Simulation summary

LuInI6 (space group C2), two-dimensional crystal, 1 layer
functional: mBEEF
electron affinity: 4.70 eV

Sc5S7 (space group C2/m)
functional: HISS
density of states within about 0.4 eV of the Fermi level: 0.140 states/eV per atom

Mg3Y3PtCuAl (space group P3), neutral Al on the Mg site, 27-atom cell
functional: DFT-PBEsol
density of states within about 0.4 eV of the Fermi level: 0.657 states/eV per atom

RbCaCl3 (space group P4/mbm)
functional: DFT-PBEsol
volume: 29.2 Å³/atom

ordered Mg0.2Cd0.8S0.6Se0.4 (11-20) (space group R3m), 4.2 Å film
functional: DFT-r2SCAN
ionization potential: 6.21 eV

Zr2Si (space group P-62m)
functional: TM
formation energy: -0.84 eV/atom
expt.: Zr2Si (I4/mcm): formation enthalpy -209.2 kJ/mol

SrCaAg (space group I4mm)
functional: DFT-r2SCAN
formation energy: -0.17 eV/atom

Mg4La2NiAu (110) (space group Amm2), 9.7 Å film
functional: DFT-r2SCAN
mean distance to the nearest neighbour: 2.721 Å
distance between the film's outermost nuclei: 9.342 Å
shortest distance between two atoms: 2.385 Å

Ba2NbMoO6 (space group Fm-3m), Cr dopant on a Mo site, 1 in 4
functional: PBEsol+DMFT
largest lasting moment of a d shell in the paramagnet: 2.916 μB
largest instantaneous moment of a d shell: 3.053 μB

TaCu2Al (space group P4mm), neutral Al on the Ta site, 32-atom cell
functional: DFT (LDA)
density of states within about 0.4 eV of the Fermi level: 0.405 states/eV per atom

RbKCaH4 (space group I4mm)
functional: DFT-PBEsol
elastic constant C33: 39.17 GPa
elastic constant C44: 11.56 GPa
Poisson's ratio (Hill average): 0.217
longitudinal speed of sound in a polycrystal: 4.363 km/s
transverse speed of sound in a polycrystal: 2.623 km/s
elastic Debye temperature: 319.2 K

Hf2TaS4Se2 (space group P3m1)
functional: rVV10
density of states within about 0.4 eV of the Fermi level: 0.289 states/eV per atom

VCuAl, (001) film, about 8 Å thick, with Mn for the outermost Cu
functional: optB86b-vdW
work function: 3.97 eV

Tl2Cu2HfS4 (space group C2/m), (010) surface, 7.4 Å film
functional: DFT-r2SCAN
electron affinity: 3.46 eV

Hf2NiSi2 (space group C2/m)
functional: SevenNet-0 (machine-learned potential)
formation energy: -0.90 eV/atom

LaIrRhSb2 (space group P4/nmm)
functional: DFT-r2SCAN
density of states within about 0.4 eV of the Fermi level: 0.599 states/eV per atom